Calculated properties

Q: What does HSEsol give for the Ir2 Rh1(0001) surface in P-3m1 (13.2 Å film)?
A: The calculated electronic band gap is 0.00 eV.

Q: What does HSE give for Al5 Ru6 W1 in Cmmm?
A: The calculated electronic band gap is 0.00 eV.

Task: estimate the MGGAC result for the Al2 Te3(010) surface in Cc (19.0 Å film).
Answer: calculated electronic band gap 1.81 eV
As measured, bulk Al2 Te3 (phase not stated) has a band gap of 2.4 eV.

Q: What does HSE give for the (100) surface of ScIn4N5 in I4/m (7.3 Å film) (remark: doubtful: the cells may differ in a second way, such as a distortion that only some of them made, so their differences needn't come from the stated change)?
A: The calculated electronic band gap is 0.60 eV.

Task: estimate the HISS result for the Ga1 Li1 Si1(110) surface in F-43m (22.6 Å film).
Answer: calculated electronic band gap 0.21 eV

Q: What does HSE give for Ga2 Mn1 O4 in C2/m (remark: not the ground state)?
A: The calculated electronic band gap is 2.71 eV.

Task: estimate the HISS result for the O5 Ti1 V2(001) surface in Cmcm (4.9 Å film).
Answer: calculated electronic band gap 3.35 eV

Task: estimate the HSE result for Cu1 Ga1 S2 in Fdd2.
Answer: calculated electronic band gap 2.18 eV
In the lab, Cu1 Ga1 S2 (I-42d) shows a band gap of 2.5 eV (77 K, direct, A transition, E parallel c, wavelength derivative reflectivity).

Q: What does HSE give for a slab cut parallel to the (010) plane of Ga4 Pd1 Pt1 Sc2 (about 8 Å thick (on the ordered crystal's own axes))?
A: The calculated electronic band gap is 0.00 eV.

Q: What does GGA-PBEsol give for the Si(311) surface (9.8 Å film, hydrogen-capped)?
A: The calculated electronic band gap is 1.19 eV.
In the lab, bulk Si (diamond structure, Fd-3m) shows a band gap of 1.1 eV (0 K).

Q: What does HSE give for ordered In0.5Al0.5P0.25Sb0.75 in Cm?
A: The calculated electronic band gap is 0.88 eV.

Task: estimate the GGA-PBEsol result for Ag8 Ta1 in I4/mmm.
Answer: calculated electronic band gap 0.00 eV

Q: What does r²SCAN+rVV10 give for the Ca2 Ni3 O8(110) surface in C2/m (10.0 Å film)?
A: The calculated electronic band gap is 0.49 eV.

Task: estimate the r²SCAN result for Fe1 Ni4 Pd1 in C2/m.
Answer: calculated electronic band gap 0.00 eV

Task: estimate the r²SCAN result for the ordered CuIn0.5Al0.5Te2(100) surface in I-4 (15.2 Å film).
Answer: calculated electronic band gap 1.11 eV

Q: What does HSE06+D3(BJ) give for ordered Mo0.75W0.25Te2 in Pm?
A: The calculated electronic band gap is 0.00 eV.